{"formula": "Ge-doped anatase TiO2 (I41/amd) with 3.12% of the Ti sites substituted (9.1×10²⁰ cm⁻³)", "case": "neutral dopants on a regular lattice, r2SCAN cell of the dopant-free crystal, SOC off", "xc": "r2SCAN", "remark": "not checked against measurements", "number of free carriers each dopant contributes to the host bands": 0.00}
{"formula": "cubic Sc2O3", "sg": "Ia-3", "case": "tungsten interstitial (W_i)", "xc": "DD-RSH-CAM", "remark": "a lower state may be missing; a further charge may be stable; this method missed its lab check", "highest thermodynamically stable charge state [e]": 6, "lowest thermodynamically stable charge state [e]": 0.00}
{"formula": "ferroelectric orthorhombic HfO2", "case": "aluminum–vacancy complex (Al_Hf–v_O), charge +2, spin 1/2, on the O site with 4 Hf at a mean 2.18 Å, about C1 symmetry, nucleus: Hf with 7 O at 2.04 to 2.50 Å, 2.5 Å from the atom with the most spin", "xc": "r²SCAN on HSE06 geometries", "remark": "the electron may be partly the host's own; the isotropic part lacks core polarization", "A_iso(¹⁷⁷Hf) [MHz]": -8.58, "dipolar ¹⁷⁷Hf hyperfine coupling constant T (A∥ = a_iso + 2T) [MHz]": 0.36}
{"formula": "the reaction CH2C(CH2)NH2* → CH2C(CH2)NH* + H* on Ni/Si-terminated NiSi(010) (axes b < a < c)", "xc": "rev-vdW-DF2", "remark": "this method missed its lab check", "barrier height from the adsorbed reactant to the transition state [eV]": 0.84}
{"formula": "(0001) face of beta-Si3N4 bearing 6.0 NH2 and 6.0 NH species per square nanometre", "case": "O atom (in C3NiO3; bonded to C; one of 3 alike) of the adsorbed product of the step Ni(CO)4 → Ni(CO)3* + CO, 0.67 nm⁻² coverage", "xc": "r²SCAN ΔSCF on r²SCAN+rVV10 geometries", "remark": "its lab check passed, but had no case like this; the product may have lower forms; less sure, as electrons probably drifted into a level that the hole pulls down", "O 1s BE (vs. E_vac of the adsorbate-free surface, one-point calibration to experiment) [eV]": 537.52}
{"formula": "3C-SiC", "sg": "F-43m", "case": "nickel interstitial (Ni_i), net charge +1, 1 unpaired e⁻, 1E20 defects/cc, free-carrier scattering omitted", "xc": "HSE06 (partly with r²SCAN force constants) + T-matrix and Boltzmann transport", "remark": "the same calculation in r2SCAN missed its lab check on dopants that give free carriers; the defect's scattering is probably a little low; leaves out scattering by the defect's spin or reorientation", "average inverse phonon lifetime due to defects at 2 THz [ns⁻¹]": 0.86, "average inverse phonon lifetime due to defects at 3 THz [ns⁻¹]": 12, "average inverse phonon lifetime due to defects at 4 THz [ns⁻¹]": 410, "average inverse phonon lifetime due to defects at 6 THz [ns⁻¹]": 72, "average inverse phonon lifetime due to defects at 8 THz [ns⁻¹]": 69, "average inverse phonon lifetime due to defects at 12 THz [ns⁻¹]": 89}
{"formula": "Si", "sg": "Fd-3m", "case": "perfect 60° dislocation with an interstitial Mg at its core,, Burgers vector 1/2⟨110⟩, line along ⟨110⟩, glide plane (111), core structure: glide set, with a 5/7 ring and its core atoms paired along the line, one defect per 15.4 Å of line", "xc": "r2SCAN", "nearest-neighbour distance of Mg in the bulk, charge state +2 [angstrom]": 2.50, "Lowdin charge of Mg, bulk defect in charge state +2 [e]": 1.61}
{"formula": "amorphous multicomponent oxide with In, Ga and Zn cations in a mole ratio of 2:1:2", "case": "O atom (bonded to 2 In and 1 Ga at 1.86 to 2.17 Å), undefected host, quenched structure no. 5", "xc": "HSE06 on r²SCAN geometries", "remark": "such values missed their lab check; a learned potential made the glass", "nuclear quadrupole coupling constant C_Q of ¹⁷O [MHz]": 5.45}
{"formula": "GaN", "sg": "P63mc", "case": "Be on Ga's site at the threading edge (a-type) dislocation, Burgers vector 1/3⟨11-20⟩, line along [0001], glide plane (1-100), core structure: 8 ring, one defect per 10.4 Å of line", "xc": "r2SCAN", "remark": "this method missed its lab check in Si", "dislocation binding energy of the defect with charge -1, positive if attractive [eV]": 1.75}
{"formula": "Hf0.75Zr0.25O2:Mg (Pca2₁, 6.25% cation-site substitution, 3.12% of O sites vacant for charge balance)", "case": "mechanically free, single Hf23Zr7Mg2O62 SQS, monodomain, long axis as 1, polarization as 3, sign of P taken from the fluorite reference", "xc": "r²SCAN+rVV10", "remark": "not checked against measurements", "piezoelectric stress constant e33 [C/m²]": -0.85, "piezoelectric stress constant e31 [C/m²]": -0.77, "piezoelectric stress constant e32 [C/m²]": -1.10, "piezoelectric stress constant e15 [C/m²]": -0.01, "piezoelectric stress constant e24 [C/m²]": 0.66}
{"formula": "Al1 N1", "case": "carbon–magnesium complex (C_N–Mg_Al), charge -1, spin 1/2, about C3v symmetry, nucleus: Al with 4 N at 1.86 to 1.91 Å, 4.92 Å from the atom with the most spin, mean of 3 alike", "xc": "DD-PBE0 on HSE06 geometries", "e²qQ/h of ²⁷Al [MHz]": -1.97, "net spin within the atom's Voronoi cell [electrons]": 0.002}
{"formula": "the reaction CH3OH* → CH3O* + H* on Mo(110) precovered with 8.9 Cl per nm²", "case": "1.12 nm² cell", "xc": "RPBE//rev-vdW-DF2", "remark": "the reactant is unbound in this method, so this means little", "barrier height from the adsorbed reactant to the transition state [eV]": 1.56}
{"formula": "R3m InGaZnO4 with Si substituted for 4% of the Zn atoms (4.9×10²⁰ cm⁻³)", "case": "crystal with separate Ga and Zn layers, neutral dopants in a periodic supercell, undoped r2SCAN lattice parameters, C_s site symmetry, without SOC", "xc": "LAK on r²SCAN geometries", "remark": "the same calculation in HSE06 missed its lab check", "theoretical Δ(E_C − E_V) of the pristine host with the same density n of jellium-compensated electrons [eV]": 0.012, "increase in the optical gap ΔE_g,opt (undoped host, equal electron density in jellium) [eV]": 1.133, "optical effective mass of the undoped host with the same number of electrons added in a jellium background [m_0]": 0.415, "intraband plasma frequency of the pure host at equal electron doping with a homogeneous neutralizing background [eV]": 1.81}
{"formula": "Se1 Zn1", "case": "substitutional fluorine impurity at the selenium site (F_Se), F relaxes away from the ideal site, net defect charge +1, phonon scattering by carriers not included", "xc": "HSE06 (partly with r²SCAN force constants) + T-matrix and Boltzmann transport", "remark": "the same calculation in r2SCAN missed its lab check on dopants that give free carriers; the defect's scattering is probably a little low", "lattice heat conductivity for 1 × 10¹⁷ defects per cubic centimetre at room temperature [W/mK]": 17.5, "k_L (300 K, defect conc. 1e18 cm⁻³) [W/mK]": 17.2, "phonon thermal conductivity at room temperature and a defect density of 1 × 10¹⁹ cm⁻³ [W/mK]": 15.2, "300 K lattice thermal conductivity at a defect density of 1E20 cm-3 [W/mK]": 8.89, "lattice thermal conductivity at room temperature for a defect concentration of 1 × 10²¹ cm⁻³ [W/mK]": 3.45}
{"formula": "In-Ga-O in the amorphous phase (In:Ga at. ratio 1:1)", "case": "O atom (neighbours Ga at 1.96 Å (which has 5 O), In at 2.17 Å (5 O), In at 2.19 Å (5 O), In at 2.37 Å (6 O); 2.93 Å from the defect) at interstitial H (charge -1; as H on metal; nearest metals In at 1.7 Å, Ga at 2.7 Å, In at 2.8 Å, Ga at 2.8 Å and Ga at 3.4 Å)", "xc": "LAK on r²SCAN geometries", "remark": "such values missed their lab check; a learned potential made the glass; usually not the lowest form at this charge", "nuclear quadrupole coupling constant C_Q of ¹⁷O [MHz]": 3.57, "η_Q": 0.51}
{"formula": "(101)-oriented alpha-cristobalite SiO2 with 4.9 Q3 Si-OH surface sites per nm²", "case": "band of the Al-O stretch of O bonded to Al and Hf (mixed with the Hf-O stretch of OH bonded to Hf; one mode per cell) at the reacting site after the step Hf-O-H* + AlMe3 → Hf-O-AlMe2* + CH4 (earlier: HfCl4 binds at O-H and loses Cl as HCl, then H2O replaces the grafted group's Cl with OH, releasing HCl (three times)), 1.6 nm² supercell", "xc": "rev-vdW-DF2", "remark": "the product may have lower forms", "mean internuclear distance r of the bonds taking part in the stretch [angstrom]": 1.819}
{"formula": "In-Ga-O in the amorphous phase (In:Ga at. ratio 2:1)", "case": "Ga atom (bonded to 4 O; to 5 O without the defect; 2.59 Å from the defect) at an O vacancy (charge +2; the missing O was bonded to 1 In and 2 Ga; nearest metals Ga at 2.6 Å, In at 2.7 Å, In at 2.9 Å, Ga at 2.9 Å and Ga at 3.5 Å)", "xc": "HSE06 on r²SCAN geometries", "remark": "such values missed their lab check; a learned potential made the glass; includes a lasting rearrangement of the glass", "⁷¹Ga quadrupolar coupling constant C_Q [MHz]": 15.4}
{"formula": "In-Ga-O in the amorphous phase (In:Ga at. ratio 1:5)", "case": "Ga atom (bonded to 4 O at 1.79 to 1.91 Å) (the higher in coupling of 2 such), undefected host, quenched structure no. 3", "xc": "r2SCAN", "remark": "such values missed their lab check; a learned potential made the glass", "⁷¹Ga quadrupolar coupling constant C_Q [MHz]": 17.9, "η_Q": 0.67}
{"formula": "Ga1 In1 O4 Zn1", "sg": "R3m", "case": "substitutional lead impurity at the gallium site (Pb_Ga), ordered host, 1×10²⁰ defects per cm³ in charge state +1, excluding free-carrier scattering", "xc": "HSE06 (partly with r²SCAN force constants) + T-matrix and Boltzmann transport", "remark": "the same calculation in r2SCAN missed its lab check on dopants that give free carriers; the defect's scattering is probably a little low; the real, disordered material conducts heat much less well", "in-plane (⊥ c) lattice thermal conductivity at room temperature [W/mK]": 20.8, "lattice contribution to the thermal conductivity in the c direction at room temperature [W/mK]": 14.9}
{"formula": "MgZnO2 (Pmc2₁) containing 6.6×10²⁰ cm⁻³ Sb dopants on Mg sites (Sb occupancy of 3.12% of the Mg sites)", "case": "ordered alloy, neutral dopants in a periodic supercell, undoped r2SCAN lattice parameters, without SOC", "xc": "TASK on r²SCAN geometries", "remark": "the same calculation in HSE06 missed its lab check", "optical mass for E ∥ a in the rigid-band model of the undoped crystal at matched electron density [m_0]": 0.446, "m*_opt along b (rigid-band model of the undoped host at the same electron density) [m_0]": 0.473, "electron optical mass parallel to c for the rigid-band host at equal carrier concentration [m_0]": 0.458}
{"formula": "N1 Ta1", "sg": "P-6m2", "case": "cleavage along a (10-10) plane doped with P at N sites, WC-type structure, 2.95 P per nm² or 1 per 4 primitive surface cells, neutral cell, cleaved between planes 1.70 Å apart, N-terminated on one side and Ta-terminated on the other", "xc": "r²SCAN+rVV10 on r²SCAN geometries", "remark": "not checked against measurements; r2SCAN probably overstates the clean faces' magnetism; the guest affects this cut only indirectly", "change in unrelaxed cleavage energy per P atom with respect to the pristine crystal [eV]": -1.00, "ideal cleavage strength (rigid separation, estimated at the opening where the r2SCAN stress peaks) [GPa]": 61.7, "estimated change in peak cohesive stress (σ_max − σ_max,pure)/σ_max,pure at the r2SCAN peak-traction opening [%]": -5.1}
{"formula": "gaseous WCp(CO)", "case": "name: carbonyl(cyclopentadienyl)tungsten", "xc": "CCSD(T)//ωB97X-D3(BJ)", "remark": "not checked against measurements; a ground state's spin is unsure", "first vertical ionization energy [eV]": 7.05, "IP_ad [eV]": 6.48, "vertical EA [eV]": 0.84}
{"formula": "hydroxylated m-ZrO2(001) (7.5 bridging OH/nm²) after adsorption of 5.6 HF/nm²", "case": "surface unit cell of 1.07 nm²", "xc": "r²SCAN+rVV10", "remark": "a lower structure may exist; a rebuilt layer, which a real surface needn't reach", "VBM of the upper half of the slab vs. vacuum [eV]": -6.95, "conduction band edge of the slab's upper half on the absolute (vacuum) scale [eV]": -2.65}
{"formula": "coherent Si0.75Ge0.25/Si(001) heterostructure with Si0.75Ge0.25 strained to the substrate", "case": "Si atom (bonded to 3 Si at 2.35 to 2.40 Å; 2.1 Å from the defect's centre; 7.6 Å into the Si from the other interface) at a Si vacancy (charge -1; spin moment 1 μB; 7.5 Å into the Si from the interface) in a stack", "xc": "PBEsol ΔSCF on HSE06 geometries", "remark": "atoms' shifts narrowly missed their lab check; one small model of the interface; the mean of any spin-split line; includes a move of the unpaired electrons, which photoemission may not show; the frozen core made Si's shifts 12% too large in test molecules", "E_B(Si 2p, with defect) − E_B(Si 2p, same atom without defect) [eV]": -0.83}